Task: estimate the TASK on r2SCAN geometries result for 4H-SiC (P63mc) with Sb on 2.78% of the C sites (1.3×10²¹ cm⁻³) (periodic array of neutral dopants, site beside 4 Si (hexagonal), at the undoped r2SCAN lattice, site symmetry 3m, no spin-orbit coupling) (remark: not checked against measurements; another form is close in energy, and other methods may prefer it).
Answer: height of the Fermi level above the conduction band bottom in the undoped crystal with the same free-electron density and a uniform neutralising background 0.433 eV

Task: estimate the RPBE on r2SCAN geometries result for Si migration by the interstitial mechanism in Nb2N (space group P-31m) (remark: not checked against measurements; a lower, disordered structure isn't counted).
Answer: activation energy for migration within the (001) plane 2.17 eV, Em (3D) 2.66 eV, E_sol of Si at the highest saddle point (μ_Si = E_bulk) 5.37 eV, true interstitial energy above the ground-state configuration on a host lattice site 0.41 eV and activation energy for migration as a true interstitial, with no stop on a host atom's site 1.76 eV

Task: estimate the PBE0-D3(BJ)//ωB97X-D3(BJ) result for the gas-phase dissociation ZnMe(SiCl3) → ZnMe + SiCl3 (remark: not checked against measurements).
Answer: bond cleavage energy at 0 K 2.99 eV

Q: What does HSE06 on r2SCAN+rVV10 geometries give for AbA/BcB/CaC/AcA-stacked 4-layer MoSe2 (bottom-up stacking notation, uppercase anions) (remark: not checked against measurements)?
A: The vacuum-aligned VBM at Γ (upper-side vacuum) is -5.469 eV, the wavefunction weight on layer 1 from the bottom at the valence band edge Ev is 6 %, the wavefunction weight on layer 2 from the bottom at the valence band edge Ev is 33 %, the wavefunction weight on layer 3 from the bottom at the valence band edge Ev is 48 %, the wavefunction weight on layer 4 from the bottom at the valence band edge Ev is 14 % and the EC − E_vac,top at 0.56 of the Γ→K path is -3.929 eV.

Task: estimate the binary-encounter-Bethe (BEB) theory on Hartree-Fock orbitals with an ωB97M-V threshold result for gaseous Ag(CNMe) (name: (methyl isocyanide)silver) (remark: not checked against measurements; Hartree-Fock's electronic state may differ from DFT's).
Answer: peak electron-impact TICS 11.5 Å² and electron energy E_max at peak ionization cross section 74 eV

Q: What does PBE0-D3(BJ) on r2SCAN+rVV10 geometries give for one CO2 molecule in amorphous SiO2 (low density) (energetically preferred site in one glass model, centered 3.18 Å from the nearest atom of the unperturbed network, closest approach O–O at 2.97 Å) (remark: not checked against measurements; the glass is a bond-switching model)?
A: The solution energy E_sol (gas-phase reference, negative = bound) is -0.45 eV.

Q: What does r2SCAN+rVV10 give for Cd-doped rocksalt ZnO with 41.7% of the cation sites substituted (zero stress, one Zn28Cd20O48 special quasirandom structure (SQS))?
A: The effective coordination number of zinc is 5.5, the mean bond length of zinc atoms is 2.140 Å, the effective coordination number of cadmium is 5.8, the mean bond length of cadmium atoms is 2.297 Å, the effective coordination number of oxygen is 5.4 and the mean bond length of oxygen atoms is 2.193 Å.

Q: What does LAK on r2SCAN geometries give for an O atom (bonded to 3 Zn; 3.12 Å from the defect) at interstitial H (charge +1; as a hydroxyl; nearest metals Zn at 2.4 Å, Zn at 2.6 Å, In at 2.7 Å, Ga at 3.0 Å and In at 3.0 Å) in a-InGaZnO4 cooled at a rate of 270 × 10¹² K/s (remark: such values missed their lab check; a learned potential made the glass; includes a lasting rearrangement of the glass)?
A: The ¹⁷O QCC (C_Q) is 4.45 MHz.

Q: What does PBEsol + non-self-consistent spin-orbit coupling on rescaled r2SCAN geometries give for a freestanding nanowire (growth direction [2-1-10], diameter 0.63 nm) of Os (space group P63/mmc) (periodic cell containing 6 atoms)?
A: The density of states at the Fermi level is 1.65 states/(eV atom).

Q: What does DFT (r2SCAN) give for a regular Si-Si bond with added O near the interface of nitrided SiO2 on Si(001) (1.2 Å into the Si from interface 1) (remark: one site in one model; shallow levels aren't counted)?
A: The Fermi-level-independent charge state within the band gap of Si is 0.00 e.

Task: estimate the transition-state theory with Eckart tunneling on PW6B95-D3(BJ)//ωB97X-D3(BJ) result for the ligand redistribution InCl3(g) + Si2H6(g) → InHCl2(g) + SiH3SiH2Cl(g) (remark: not checked against measurements).
Answer: log10 of the high-pressure-limit rate constant (cm³ molecule⁻¹ s⁻¹) at 100 °C -23.1, log10 of the high-pressure-limit rate constant (cm³ molecule⁻¹ s⁻¹) at 200 °C -21.2, log10 of the high-pressure-limit rate constant (cm³ molecule⁻¹ s⁻¹) at 300 °C -19.9 and log10 of the high-pressure-limit rate constant (cm³ molecule⁻¹ s⁻¹) at 400 °C -19.0

Task: estimate the DFT-PBEsol result for monoclinic P21/c Hf0.5Zr0.5O2 with 3.12% cation-site Mg doping and 1.56% of O sites vacant for charge compensation (polar-phase (001) in-plane lattice, ε∥ = -1%, this phase in its lowest-energy epitaxial orientation, single quasirandom Zr16Hf15MgO63 supercell) (remark: not checked against measurements).
Answer: shortest axis of the pseudocubic unit cell 4.983 Å, intermediate pseudocubic lattice parameter 5.181 Å and largest of the three pseudocubic cell lengths 5.319 Å